First-principles data

r2SCAN ΔSCF on r2SCAN+rVV10 geometries predicts that a Cr atom (in CrHO3; bonded to 3 O, and to O of the surface) of the adsorbed product of the step O-CrO2Cl* + H2O → O-CrO2(OH)* + HCl (earlier: CrO2Cl2 binds at O-H and loses Cl as HCl) on (101) face of alpha-cristobalite SiO2 carrying 4.9 hydroxyls per square nanometre as single silanols (adsorbed at an areal density of 0.61/nm²) (remark: not checked against measurements; the product may have lower forms; less sure, as electrons probably drifted into a level that the hole pulls down; less sure for a transition metal in a compound) has a Cr 2p3/2 core-level shift (CLS) referenced to Cr with 2 O and 2 Cl neighbors in the free CrO2Cl2 molecule of -1.00 eV and a final-state contribution to the Cr 2p3/2 core-level shift relative to Cr bonded to 2 O and 2 Cl in gas-phase CrO2Cl2 of -0.63 eV.

RPBE ΔSCF on r2SCAN+rVV10 geometries gives a Cr atom (bonded to 6 C, and to 3 Ru of the surface) of intact adsorbed Cr(CO)6 on bare (0001)-oriented ruthenium surface (adsorbed at an areal density of 0.99/nm²) (remark: not checked against measurements; at best metastable, as a reacted form is lower; less sure for a transition metal in a compound) a work-function-corrected Cr 2p3/2 binding energy shift vs. Cr with 6 bonded C neighbours in Cr(CO)6 vapour (Φ of the adsorbate-free surface added) of -2.35 eV.